{"compound": "O dangling bond (backed by three Hf) with added H near the interface of amorphous HfO2 on monolayer WS2", "system": "1.5 Å into the amorphous HfO2 from interface 2", "method": "HSE06+D3(BJ)", "remark": "one site in one model; the defect moves or rebonds away from this site; a lower structure may be missing; not checked against measurements", "binding energy (positive if bound) relative to interstitial H 5.6 Å into the amorphous HfO2 (Fermi level at the VBM of monolayer WS2) [eV]": 0.14}